Calculated properties

tetragonal LaZnAs2 [No. 129] / r2SCAN meta-GGA / colour CIELAB (L*) 65 / colour CIELAB (a*) -2 / colour CIELAB (b*) -10 / colour CIELAB (C*) 11
cubic CuRuO3 [No. 204] / r2SCAN+U / states at the Fermi level 0.26 per eV per atom
RbMg4Mn6O15 [Im-3m] / r2SCAN+U / colour CIELAB (L*) 38 / colour CIELAB (a*) 0.00 / colour CIELAB (b*) -14 / colour CIELAB (C*) 14
monoclinic ferric titanate [No. 15] / GW (G0W0 from r2SCAN) / calculated band gap 2.7 eV; vs experiment: Fe2TiO5 (Cmcm): band gap 2.1 eV
monoclinic Ag2MnCl6 [No. 14] / r2SCAN+U / site moments (Ag) -0.23 μB / site moments (Mn) 3.85 μB
rhombohedral RbNa2Ag3As2 [No. 166] / r2SCAN+rVV10 shifted to the HSE06 gap / refractive index at 589 nm (across c) 3.69 / refractive index at 589 nm (along c) 3.86
monoclinic KZnUN3 [No. 11] / HSE06 hybrid DFT / calculated least direct gap 2.40 eV / calculated band gap with spin-orbit coupling 2.22 eV / calculated least direct gap with spin-orbit coupling 2.26 eV
tetragonal RbAg3Br4 [No. 121] / r2SCAN+rVV10 / electrons per atom (filled shells, Rb 4p) 6.0 / band centre from the valence band top (filled shells, Rb 4p) -10.16 eV / electrons per atom (filled shells, Ag 4d) 9.9 / band centre from the valence band top (filled shells, Ag 4d) -2.75 eV / electrons per atom (filled shells, Br 4p) 5.6 / band centre from the valence band top (filled shells, Br 4p) -2.77 eV